Simulation summary

r²SCAN gives Sn on Ga's site near the interface of amorphous Al2O3 on amorphous InGa3Zn2O8 (0.7 Å into the amorphous InGa3Zn2O8 from interface 1) (remark: one site in one model; a metastable level in HSE06; the glass itself may hold the carrier; includes a wider rearrangement of the stack; the same calculation in HSE06 missed its lab check) a (0/-1) charge transition level above the VBM of amorphous InGa₃Zn₂O₈ of 1.43 eV.